HgHBr (P1) was studied in PET-OMAD-S+D3(BJ) (machine-learned potential), where its lowest optical phonon at the zone centre (negative if imaginary) equals -67.81 cm⁻¹.
Within MEAM (force field), CoPd3 (P4/mmm) (+2% biaxial strain in the (001) plane, other dimensions held) is found to have a lowest optical phonon at the zone centre (negative if imaginary) of 94.01 cm⁻¹.
Within GFN1-xTB (tight binding), NbTi3C2N2 (I4/mmm) is found to have a lowest optical phonon at the zone centre (negative if imaginary) of 141.4 cm⁻¹.
Within r2SCAN meta-GGA, MgZr3N (Pmmm, #47) (at 8 GPa) is found to have a lowest optical phonon at the zone centre (negative if imaginary) of 137.8 cm⁻¹.
Within MACE-MPA-0 (machine-learned potential), Pr2Sn2O5S2 (I4/mmm, #139) is found to have a lowest optical phonon at the zone centre (negative if imaginary) of 43.24 cm⁻¹.
Within r2SCAN meta-GGA, D022 TaAl3 (-1.5% biaxial strain in the (100) plane, other dimensions held) is found to have a lowest optical phonon at the zone centre (negative if imaginary) of 173.5 cm⁻¹.
Within r2SCAN meta-GGA, Ti4SiO (P2/m, #10) is found to have a lowest optical phonon at the zone centre (negative if imaginary) of -26.27 cm⁻¹.
Within PET-MAD-S 1.6 (machine-learned potential), In2Al2N3As (Pm, #6) is found to have a lowest optical phonon at the zone centre (negative if imaginary) of 67.86 cm⁻¹.
CsAuS (Cmcm, #63) was studied in r2SCAN meta-GGA, where its lowest optical phonon at the zone centre (negative if imaginary) equals 26.41 cm⁻¹, its mean lattice thermal conductivity at 300 K equals 0.793 W/(m K) and its mean lattice thermal conductivity at 300 K with a single isotope of each element equals 0.795 W/(m K).
Within optB88-vdW, Ni3SnN (Pm-3m) (-1.5% biaxial strain in the (111) plane) is found to have a lowest optical phonon at the zone centre (negative if imaginary) of 23.80 cm⁻¹.
LaHf2Ni (P4/mmm, #123) was studied in BEEF-vdW, where its lowest optical phonon at the zone centre (negative if imaginary) equals 52.38 cm⁻¹.
Within DFT (PBEsol), Ga5AlN2Sb4 (P3m1, #156) is found to have a lowest optical phonon at the zone centre (negative if imaginary) of -31.63 cm⁻¹.
Within DFT (PBEsol), ordered Sn0.3Si0.7 (I-4m2, #119) (+3% uniaxial strain along [110]) is found to have a lowest optical phonon at the zone centre (negative if imaginary) of 32.54 cm⁻¹.
CdHg2Zn2Se5 (I-4m2, #119) was studied in HSE06 hybrid DFT, where its lowest optical phonon at the zone centre (negative if imaginary) equals 24.71 cm⁻¹.
HfRuRhIn (F-43m, #216) was studied in HSE06 hybrid DFT, where its lowest optical phonon at the zone centre (negative if imaginary) equals 158.6 cm⁻¹.
HfZrN2O (I4mm, #107) (at 9 GPa) was studied in DFT (PBEsol), where its lowest optical phonon at the zone centre (negative if imaginary) equals 121.6 cm⁻¹.